DFT results

rVV10 gives Y$_{2}$Ga$_{2}$ICl$_{7}$ (P1) a formation energy per atom of -1.89 eV atom⁻¹. MACE-MPA-0 (machine-learned potential) predicts that Ba$_{2}$MgAs$_{2}$ (Cmc2$_{1}$) has a formation energy per atom of -1.03 eV atom⁻¹.